Calculated properties

Ta6Ru5Rh (C2/m, no. 12) / GGA-PBEsol (remark: without LO-TO splitting) / top optical phonon 234 cm-1
Ti4RhPd (P4/mmm, no. 123) / GGA-PBEsol / bulk modulus 165 GPa
MnP-type RhSb (001), slab thickness = 12.6 Å / HSE06 / work function 4.70 eV
In2AlN3 (P3m1, no. 156), neutral vacancy on the Al sublattice (site 2 of 2), simulation box of 36 atoms / GGA-PBEsol (remark: doubtful: the moment doesn't fit the electron count, so bands are partly filled on this k-mesh) / net spin moment of the cell 2.899 μB / largest spin moment on one atom 0.448 μB
Ba2ZrS2Te2 (I4/mmm) / HSE06 / lattice constant a 5.027 Å / lattice constant c 17.48 Å
LaRh2Si2N (I4/mmm) / r²SCAN+SOC / density of states within about 0.2 eV of the Fermi level 0.340 states/eV per atom
Ta2NbFe8Ga (P3m1, no. 156), neutral vacancy on the Fe sublattice (site 3 of 4), simulation box of 36 atoms / r²SCAN (remark: doubtful: the cells may be in different spin or electronic states, so their differences needn't come from the stated change) / mean outward shift of the defect site's first shell of neighbours -0.135 Å / largest shift of a host atom 0.231 Å
Pd2Cu7AlSn2 (Imm2, no. 44) / GGA-PBEsol / density of states within about 0.4 eV of the Fermi level 0.339 states/eV per atom / energy of mixing from Pd2Cu7Sn3 and Pd2Cu7Al3 in the Imm2 structure 3.944 meV/atom
VSnS4 (Imma), (110) surface, 4.9 Å film / HSE06 (remark: doubtful) / ionization energy 6.33 eV
In3AlO6 (P-6m2), (11-20) surface, 6.8 Å film / r²SCAN+rVV10 / ionization energy 6.22 eV
CaMg2AsSb (P3m1, no. 156), neutral vacancy on the Mg sublattice (7-fold site), 45-atom supercell, referenced to the pure elements / LDA (remark: doubtful: it includes the strain energy of another functional's geometry) / defect formation energy 2.53 eV
Ga4PAsSb2 (Pmm2, no. 25), neutral antisite As on the Ga sublattice (next to 2 P and 2 Sb), 32-atom supercell, referenced to the pure elements / HSE06 (remark: doubtful: it includes the strain energy of another functional's geometry) / defect formation energy 1.74 eV